r2SCAN on r2SCAN+rVV10 geometries gives a surface Ta atom (bonded to 10 Ta, and to O of the adsorbate; level with the adsorbate-free surface's top heavy atom; one of 3 alike) beside reacted acetic acid (split into C2H3O (on Ta) and OH (on Ta)) on bare Ta(110) slab (adsorption density 0.81 nm⁻²) (remark: other products may be lower) a Bader effective charge of tantalum in the ground state of 0.14 e, a net Bader charge of the core-ionized tantalum atom, core-hole charge included of -0.54 e and a range (max − min) of Ta 4f7/2 shifts over like atoms in the initial-state approximation of 0.30 eV.

r2SCAN on r2SCAN+rVV10 geometries gives a surface Ta atom (bonded to 5 N, and to Si of the adsorbate; 0.6 Å below the adsorbate-free surface's top heavy atom) beside reacted SiHCl3 (split into Cl2HSi (on Ta) and Cl (on Ta)) on clean (100) facet of the cubic polymorph of TaN (distorted structure) (adsorption density 0.65 nm⁻²) (remark: the thin slab distorts; the surface is metastable, as it has a lower form; other products may be lower) a Bader effective charge of tantalum in the ground state of 1.76 e and a net Bader charge of the core-ionized tantalum atom, core-hole charge included of 1.23 e.

r2SCAN+rVV10 predicts that single Ta atom on defective monolayer h-BN (divacancy, free-standing) (relaxed adsorption geometry) has a Bader charge on the Ta atom of 1.59 e, a Hirshfeld magnetic moment of Ta of 0.92 μ_B, a spin moment of the whole cell (N↑ − N↓) of 1 μ_B, a r_min(Ta–N) of 1.99 Å and a r_min(Ta–B) of 2.30 Å.

DFT (r2SCAN) gives substitutional tantalum on an titanium site in a-TiN (averaged over sites) (remark: a learned potential made the glass) a Bader charge on the Ta atom of 1.86 e, a Bader region volume of the Ta atom of 13.3 Å³, a magnetic moment per Ta atom of 0.0 μ_B and a distance between Ta and the closest atom of 2.04 Å.